Crystal	Symmetry	System	Theory	Remark	Result
Si7C	Pm, no. 6	+2% biaxial strain in the (100) plane	GFN1-xTB (tight binding)	-	density of states within about 0.2 eV of the Fermi level 0.033 states/eV per atom; energy relative to the unstrained cell 8.318 meV/atom; mean in-plane stress, positive in tension 3.304 GPa
In6AlP5Sb2	R3m	-	MACE-MPA-0+D3(BJ) (machine-learned potential)	without LO-TO splitting	highest zone-center phonon frequency 335 cm-1
Li2ScMnSe4	P2/m, no. 10	-	r2SCAN	-	density of states within about 0.2 eV of the Fermi level 0.228 states/eV per atom; spin polarisation near the Fermi level 99.42 %; largest spin moment on one atom 4.033 μB
InMnGaH6	P312, no. 149	-	HSE06	-	computed band gap 0.00 eV
ZrTiSnS6	P3m1, no. 156	-	AK13	-	hole mass (harmonic mean over directions) 1.503 m_e
orthorhombic MnCoGe	-	+2.25% shear strain between [100] and [001]	PBEsol+DMFT	-	largest lasting moment of a d shell in the paramagnet 3.000 μB; largest instantaneous moment of a d shell 3.275 μB
Zr6NiSn2	P-62m, no. 189	-	PBEsol+DMFT	-	computed band gap 0.00 eV
Sn4S3Te	C2/c, no. 15	-	PBEsol	-	formation energy -0.39 eV/atom
AuSbSn	R-3m, no. 166	-	r2SCAN	doubtful: it relaxed to a cell whose proportions differ from the given one's by over 8%	volume 27.1 Å³/atom
CaSn2S3	P-3m1	-	OFR2	-	volume 23.7 Å³/atom
CaCoNiGe2	I-4m2, no. 119	-1% biaxial strain in the (001) plane	PBEsol	-	energy relative to the unstrained cell 1.504 meV/atom; mean in-plane stress, positive in tension -1.295 GPa
InAl7As7P	Cm	-3% biaxial strain in the (100) plane	PBEsol	-	volume 22.2 Å³/atom